Within MACE-MPA-0 (machine-learned potential), Mg₆SSe₂Te₃ [No. 6] is found to have a softest optical mode frequency at q = 0 (negative if unstable) of 40.39 cm⁻¹.
Within vdW-DF3-opt2, Rb₂CdF₂Cl₂ [No. 139] (at 3 GPa) is found to have a softest optical mode frequency at q = 0 (negative if unstable) of 58.24 cm⁻¹.
Within DFT-PBEsol, Cu₂ZnGeTe₃S [No. 8] ([010] axis strained by +3.6%, remaining dimensions unchanged) is found to have a softest optical mode frequency at q = 0 (negative if unstable) of 58.50 cm⁻¹.
Sr4ZnMg [P4/mmm] was studied in DFT-PBEsol, where its softest optical mode frequency at q = 0 (negative if unstable) equals 41.76 cm⁻¹.
Within DFT-PBEsol, scandium tantalate [No. 14] is found to have a softest optical mode frequency at q = 0 (negative if unstable) of 74.88 cm⁻¹, a mean high-frequency relative permittivity of 5.349 and a long-wavelength refractive index n∞ averaged over polarisation directions of 2.313.
HgSc₂SeTe₃ [No. 1] (constrained to the HgAl₂SeTe₃ lattice) was studied in PET-OMat-S (machine-learned potential), where its softest optical mode frequency at q = 0 (negative if unstable) equals 23.84 cm⁻¹.
RhTeS2 [C2/m] (+1.6% biaxial strain in the (001) plane) was studied in PET-OMat-S (machine-learned potential), where its softest optical mode frequency at q = 0 (negative if unstable) equals 47.41 cm⁻¹.
Hf2Cu3Ga [R-3m] was studied in PET-OMat-S (machine-learned potential), where its softest optical mode frequency at q = 0 (negative if unstable) equals 84.22 cm⁻¹.
Within DFT (r2SCAN), FePtF6 [R-3] (on the lattice of CuPtF6) is found to have a softest optical mode frequency at q = 0 (negative if unstable) of -385.2 cm⁻¹.
AgV₄GaC₂ [No. 187] was studied in PET-OMAD-S (machine-learned potential), where its softest optical mode frequency at q = 0 (negative if unstable) equals 66.14 cm⁻¹.
CaIn₂TiO₆ [No. 146] (at 9 GPa) was studied in DFT (r2SCAN), where its softest optical mode frequency at q = 0 (negative if unstable) equals 137.7 cm⁻¹, its mean high-frequency relative permittivity equals 4.498, its long-wavelength refractive index n∞ averaged over polarisation directions equals 2.121 and its signed birefringence (nε − nω) equals -0.087.
Within PET-OMat-S (machine-learned potential), InGa₆As₅Sb₂ [No. 44] (at 4.5 GPa) is found to have a softest optical mode frequency at q = 0 (negative if unstable) of 23.17 cm⁻¹.
Within DFT-PBEsol, Au₂In₂BiSb [No. 115] (ε_biax = +2% in the (001) plane) is found to have a softest optical mode frequency at q = 0 (negative if unstable) of 41.17 cm⁻¹.
Within SevenNet-0 (machine-learned potential), Ag₂SiTe₃ [No. 14] is found to have a softest optical mode frequency at q = 0 (negative if unstable) of 22.24 cm⁻¹.
Within DFT (LDA), Cd4S3Te [Cm] is found to have a softest optical mode frequency at q = 0 (negative if unstable) of 28.59 cm⁻¹.
Within DFT (r2SCAN), lanthanum diselenide [No. 71] (ε_biax = +1.5% in the (010) plane) is found to have a softest optical mode frequency at q = 0 (negative if unstable) of -39.35 cm⁻¹, a mean high-frequency relative permittivity of 6.445 and a long-wavelength refractive index n∞ averaged over polarisation directions of 2.539.